Simulation summary

clean InP(110), surface P atom (bonded to H and 3 In; 0.4 Å below the adsorbate-free surface's top heavy atom) beside reacted HCl (split into Cl (on In) and H (on P)), adsorbed at an areal density of 0.68/nm² / r²SCAN on r²SCAN+rVV10 geometries (remark: other products may be lower) / ground-state Bader charge of P: -0.19 e / Q_Bader of P (final state, incl. core-hole charge): -0.58 e